Compound  System  Method  Remark  log10 of the reactive sticking coefficient at 300 °C, neglecting site blocking by the layer
CH₃OH* → CH₂OH* + H* on Ru(101̄5) with 2.2 trimethylenemethane units per nm² preadsorbed  1.35 nm² cell, tmm: trimethylenemethane  harmonic transition-state theory on optB88-vdW//rev-vdW-DF2  the same calculation in rev-vdW-DF2 missed its lab check on clean surfaces' barriers; the layer has a lower arrangement that the search missed; the barrier may be far too high, as the path may not begin at the reactant's lowest pose; counts from the reactant's rearranged layer; the top may be too high, as its layer is in a higher form than the reactant's; the search may have missed a lower arrangement of the layer; any barrier to entering the layer is left out  -2.2
the reaction N2H4* → 2 NH2* on Mo(110) precovered with 1.1 C6H6 per nm²  1.75 nm² cell  harmonic transition-state theory on rev-vdW-DF2  this method missed its lab check on clean surfaces' barriers; any barrier to entering the layer is left out  0.0
surface reaction Ir(CH₂CHCH₂)₃_ads → Ir(CH₂CHCH₂)₂(CH₂CCH₂)_ads + H_ads on Ir(111) with 7.4 × 10¹⁴ cm⁻² of preadsorbed O  surface cell area 1.61 nm²  harmonic transition-state theory on RPBE//rev-vdW-DF2  the barrier may be far too high, as the path may not begin at the reactant's lowest pose; any barrier to entering the layer is left out; may be too fast, as any rise to the separated fragments isn't counted  -15.0